Crystal	Symmetry	System	Theory	Result
AsBrZn$_{2}$	R3m	-	LDA	min. optical phonon freq. at Γ (imag. as negative) 39.85 1/cm
GaInTe$_{2}$	R3m	-	SevenNet-l3i5+D3(BJ) (machine-learned potential)	min. optical phonon freq. at Γ (imag. as negative) 26.80 1/cm
AlInN$_{2}$	R3m	-	PBEsol	min. optical phonon freq. at Γ (imag. as negative) 138.6 1/cm
WMoO6	P4mm	-2.4% biaxial strain in the (001) plane	PET-OMat-S (machine-learned potential)	min. optical phonon freq. at Γ (imag. as negative) -145.6 1/cm
Al$_{2}$AsIn$_{2}$Sb$_{3}$	Pmm2	-	PBEsol	min. optical phonon freq. at Γ (imag. as negative) 37.14 1/cm
Bi$_{2}$LaLiO$_{7}$	I$\bar{4}$m2	-	MACE-MPA-0 (machine-learned potential)	min. optical phonon freq. at Γ (imag. as negative) 52.28 1/cm
AlCu2InO4	P-3m1	-	MACE-MPA-0+D3(BJ) (machine-learned potential)	min. optical phonon freq. at Γ (imag. as negative) 44.00 1/cm
MoNbTa	P3m1	-	MACE-MPA-0 (machine-learned potential)	min. optical phonon freq. at Γ (imag. as negative) 141.8 1/cm
AlGaN$_{5}$Sc$_{3}$	Imm2	ε$_{biax}$ = +0.75% in the (010) plane	r2SCAN	min. optical phonon freq. at Γ (imag. as negative) 33.97 1/cm; average ε$_{∞}$ 8.022; long-wavelength index of refraction (isotropic average) 2.832
H$_{6}$LiNa$_{2}$	P$\bar{6}$2m	-	PET-OMat-S (machine-learned potential)	min. optical phonon freq. at Γ (imag. as negative) -2745 1/cm
InB3Sb4	R3m	-	LDA	min. optical phonon freq. at Γ (imag. as negative) 13.73 1/cm
MoSi2-type HfPd$_{2}$	-	+2.4% (001) biaxial strain, out-of-plane dimension fixed	PET-OMAD-S (machine-learned potential)	min. optical phonon freq. at Γ (imag. as negative) 115.2 1/cm